Simulation summary

compound & case & functional & remark & rise of the HfCl4 (at 20.04 fs) [Å] & rise of the HfCl4 (at 44.04 fs) [Å] & rise of the HfCl4 (at 74.04 fs) [Å] & rise of the HfCl4 (at 110.04 fs) [Å] & rise of the HfCl4 (at 158.04 fs) [Å] & rise of the HfCl4 (at 227.04 fs) [Å] \\
\hline
a-HfO2 carrying 6.7 OH nm⁻², 6.7 nm⁻² of which were then replaced by Cl & recoil ejection of HfCl4 from the surface, kick along the outward normal to the group HfCl4 as a whole with ligands that it shared with its neighbours, which has 2 Hf-O and 4 Cl-Hf bonds to the surface and whose Hf lies 2.37 Å below the highest atom, 1.19 nm² cell at 0 K, one trajectory after a recoil of 11.8 eV & r2SCAN molecular dynamics & a learned potential made the glass & 0.51 & 1.03 & 1.54 & 2.02 & 2.50 & 3.02 \\